Simulation summary

compound  symmetry  system  theory  remark  result
ScNb$_{2}$Si$_{2}$  P4/mbm, #127  (1 0 0) slab, 13.7-Å-thick slab  HISS  doubtful: it includes the strain energy of another functional's geometry  γ$_{surf}$ 2.90 J/m^2
Pt$_{9}$Zn$_{2}$Sn  P4/mmm, #123  point defect $\mathrm{Vac_{Zn}}^{0}$, 24-atom supercell, elemental reference states  DFT (PBEsol)  -  E$_{form}$ 2.41 eV
Ni$_{5}$Ga$_{6}$  Immm, #71  (0 0 1) slab, 5.9-Å-thick slab  GAM  doubtful: it includes the strain energy of another functional's geometry  γ$_{surf}$ 1.49 J/m^2
RhPdZnAl  P4mm, #99  (1 1 0) slab, 10.7-Å-thick slab  HSE06 hybrid DFT  -  theoretical bandgap 0.00 eV